Simulation summary

- PtNiNb (space group #15), biaxially strained by +4.5% in the (001) plane: DFT (r2SCAN) (remark: without LO-TO splitting) ω$_{max}$(Γ) 263 cm^-1
- RhCo$_3$Si$_8$ (space group #89): vdW-DF3-opt1 electronic DOS in a window of about ±0.4 eV centered on the Fermi energy 0.348 states/eV per atom, mixing energy relative to CoSi$_2$ and RhSi$_2$ in the I4/mcm structure 18.51 meV atom⁻¹